Simulation summary

Within r²SCAN+rVV10, against HSE06's band edges, the Cu_Zn defect in defect chalcopyrite zinc indium selenide is found to have a Cu's acceptor level above the valence-band top of 1.01 eV and a defect's deepest level, from the nearer band edge of 0.93 eV.